formula & symmetry & theory & result \\
\hline
stibioclaudetite (SbAsO$_{3}$) & - & r2SCAN+D4 & density 5.05 g cm⁻³; decomposition energy ΔE$_{d}$ (compound minus competing phases) -18 meV per atom \\
CsHgSb & P$\bar{6}$m2, hexagonal & r2SCAN+rVV10 & density 6.40 g cm⁻³; decomposition energy ΔE$_{d}$ (compound minus competing phases) -54 meV per atom; E$_{coh}$ per atom 1.92 eV/atom; DOS(E$_{F}$) 0.03 per eV per atom \\
CsLiTeO$_{3}$ & R3m, rhombohedral & BEEF-vdW & density 3.48 g cm⁻³ \\
Ta$_{3}$N$_{4}$ & Pm$\bar{3}$m, cubic & PBE & density 12.54 g cm⁻³; decomposition energy ΔE$_{d}$ (compound minus competing phases) 128 meV per atom; E$_{coh}$ per atom 7.47 eV/atom; DOS(E$_{F}$) 0.22 per eV per atom \\
Hf$_{3}$InC & Pm$\bar{3}$m, cubic & r2SCAN & density 12.07 g cm⁻³; decomposition energy ΔE$_{d}$ (compound minus competing phases) 111 meV per atom; E$_{coh}$ per atom 6.36 eV/atom; DOS(E$_{F}$) 0.41 per eV per atom \\
NaMg$_{3}$N & P6$_{3}$/mmc, hexagonal & r2SCAN+rVV10 & density 1.86 g cm⁻³; decomposition energy ΔE$_{d}$ (compound minus competing phases) 311 meV per atom; E$_{coh}$ per atom 2.44 eV/atom; DOS(E$_{F}$) 0.28 per eV per atom \\
Li$_{2}$SnSb & Fm$\bar{3}$m, cubic & r2SCAN & density 5.07 g cm⁻³; decomposition energy ΔE$_{d}$ (compound minus competing phases) 154 meV per atom; E$_{coh}$ per atom 2.58 eV/atom; DOS(E$_{F}$) 0.36 per eV per atom \\
Ga3AlSe4 & P3m1 & rev-vdW-DF2 & density 4.59 g cm⁻³; decomposition energy ΔE$_{d}$ (compound minus competing phases) 11 meV per atom \\
InTaSe$_{2}$ & P$\bar{6}$m2, hexagonal & r2SCAN & density 7.89 g cm⁻³; decomposition energy ΔE$_{d}$ (compound minus competing phases) -13 meV per atom; E$_{coh}$ per atom 4.60 eV/atom; DOS(E$_{F}$) 0.39 per eV per atom \\
ScIr$_{2}$Si$_{2}$ & I4/mmm, tetragonal & r2SCAN & density 10.33 g cm⁻³; DOS(E$_{F}$) 0.37 per eV per atom \\
KMg$_{4}$As$_{3}$ & R$\bar{3}$m, rhombohedral & r2SCAN+rVV10 & density 3.02 g cm⁻³; decomposition energy ΔE$_{d}$ (compound minus competing phases) 19 meV per atom; E$_{coh}$ per atom 2.96 eV/atom \\
CsPbI$_{3}$ & Cmcm, orthorhombic & r2SCAN+rVV10 & density 5.33 g cm⁻³; decomposition energy ΔE$_{d}$ (compound minus competing phases) 14 meV per atom; E$_{coh}$ per atom 2.83 eV/atom \\
Ca$_{2}$ZnAl$_{2}$Si & P$\bar{6}$m2, hexagonal & r2SCAN & density 2.75 g cm⁻³; decomposition energy ΔE$_{d}$ (compound minus competing phases) 114 meV per atom; E$_{coh}$ per atom 3.25 eV/atom; DOS(E$_{F}$) 0.50 per eV per atom \\
Li$_{2}$Ga$_{2}$TeSe$_{3}$ & C2, monoclinic & r2SCAN+rVV10 & density 4.39 g cm⁻³; decomposition energy ΔE$_{d}$ (compound minus competing phases) 8 meV per atom; E$_{coh}$ per atom 3.44 eV/atom \\
Re$_{2}$O$_{5}$N & P4/mmm, tetragonal & r2SCAN & density 7.31 g cm⁻³; decomposition energy ΔE$_{d}$ (compound minus competing phases) 168 meV per atom; E$_{coh}$ per atom 5.59 eV/atom; DOS(E$_{F}$) 0.15 per eV per atom \\
ThBiSb & Pnma & r2SCAN & density 9.98 g cm⁻³; decomposition energy ΔE$_{d}$ (compound minus competing phases) 26 meV per atom; E$_{coh}$ per atom 4.39 eV/atom; DOS(E$_{F}$) 0.11 per eV per atom \\